DFT results

- a-Hf16.67Si16.67O66.67, substitutional C impurity at the O site (C_O), mean across sites: r2SCAN (remark: the same calculation in HSE06 failed its lab check; a learned potential made the glass) (+1/+2) thermodynamic transition level above the valence band edge 1.81 eV, (0/+1) thermodynamic transition level above the valence band edge 2.33 eV, (-1/0) thermodynamic transition level above the valence band edge 2.54 eV, (-2/-1) thermodynamic transition level above the valence band edge 2.78 eV, (-1/+1) thermodynamic transition level above the valence band edge 2.43 eV, (-2/0) thermodynamic transition level above the valence band edge 2.66 eV
- amorphous InGaZnO (atomic ratio In:Ga:Zn:O = 14.3:14.3:14.3:57.1), Y_In, arithmetic mean over sites: HSE06 (remark: this method failed its lab check; a learned potential made the glass) (0/+1) thermodynamic transition level above the valence band edge 0.54 eV, (0/+1) thermodynamic transition level below the conduction band edge 2.15 eV